First-principles data

- cubic Sr2HfSiO6 [#225]: r²SCAN electronic permittivity 3.93, lowest optical vibration at Γ 98 cm⁻¹, highest vibration at Γ, with the longitudinal shift 862 cm⁻¹
- scheelite-type lanthanum arsenate: r²SCAN electronic permittivity 3.73, lowest optical vibration at Γ 112 cm⁻¹, highest vibration at Γ, with the longitudinal shift 883 cm⁻¹